Simulation summary

formula	symmetry	case	functional	remark	specific surface energy [J/m²]
beta-Ca$_{2}$SiO$_{4}$ (10$\bar{1}$) surface	No. 14	-	r²SCAN	-	1.02
cubic Y$_{8}$CoNi$_{8}$Bi$_{7}$ (110) surface	No. 216	-	r²SCAN	-	1.31
HfNi4P2	P42/mnm	(211) surface, no spin	r²SCAN	-	1.83
orthorhombic Ti$_{3}$GaN (001) surface	No. 63	-	r²SCAN	-	2.25
G-phase Hf$_{6}$Co$_{7}$Al$_{16}$ (331) surface	-	-	r²SCAN	-	2.16
tetragonal Ag$_{16}$CdB$_{15}$Se$_{32}$ (103) surface	No. 82	-	r²SCAN	-	0.28
Zr4GaP	P4/mcc	(211) surface	r²SCAN+rVV10	-	2.07
orthorhombic Ti$_{4}$PdCu (100) surface	No. 65	-	r²SCAN	-	2.11
cubic double perovskite Ba$_{2}$MgWO$_{6}$ (110) surface	-	-	r²SCAN+rVV10	-	1.37
cubic Ga$_{15}$AlN$_{16}$ (100) surface	No. 229	-	r²SCAN	-	1.12
orthorhombic BaSi2	Pnma	(210) surface	r²SCAN	-	0.48
tetragonal Zn$_{4}$Se$_{3}$S (102) surface	No. 121	-	r²SCAN	-	0.45
NaErTi2O6	Pmn21	(001) surface	r²SCAN	-	1.28
monoclinic Nb$_{3}$WMo$_{6}$ (10$\bar{2}$) surface	No. 11	-	r²SCAN	-	2.92
hexagonal HfZr (11$\bar{2}$1) surface	No. 187	-	r²SCAN	-	1.98
cubic Nb$_{3}$Sn (210) surface	-	-	r²SCAN+rVV10	-	2.30
Na2CuP	Cmcm	(110) surface	r²SCAN+rVV10	-	0.63
alpha-PbO2-type GeO2	Pbcn	(110) surface	r²SCAN	-	1.44
γ-CuBe (210) surface	-	-	r²SCAN	-	2.17
Ca3Al2P4	C2/c	(001) surface	r²SCAN	-	0.80
tetragonal AgCdGaSe$_{3}$ (110) surface	No. 122	-	r²SCAN	-	0.34
beta-Ga2Se3	Cc	(13-3) surface	r²SCAN	-	0.45
tetragonal MgGeSb$_{2}$ (110) surface	No. 122	-	r²SCAN+rVV10	-	0.63
Ag2BeSnTe4	I-42m	(001) surface	r²SCAN+rVV10	-	0.42
hexagonal Li$_{2}$CaPt$_{3}$ (20$\bar{2}$1) surface	No. 191	-	r²SCAN	-	1.13
orthorhombic Cs$_{2}$Hg$_{3}$Se$_{4}$ (123) surface	No. 72	-	r²SCAN+rVV10	-	0.31
cubic Sc$_{2}$OsIr (111) surface	No. 225	-	PBEsol	-	2.41
rhombohedral Mg$_{4}$NiRh$_{3}$ (01$\bar{1}$2) surface	No. 166	non-spin-polarized	r²SCAN	-	1.87
YBO3	P21/c	(10-1) surface	r²SCAN+rVV10	-	1.05
orthorhombic Nd$_{3}$CuGe$_{2}$ (100) surface	No. 62	-	r²SCAN	-	1.07
monoclinic Be$_{2}$Ge$_{2}$As$_{3}$P (111) surface	No. 5	-	r²SCAN	may be polar	1.12
trigonal K$_{3}$I$_{2}$Br (21$\bar{3}$2) surface	No. 164	-	r²SCAN+rVV10	-	0.24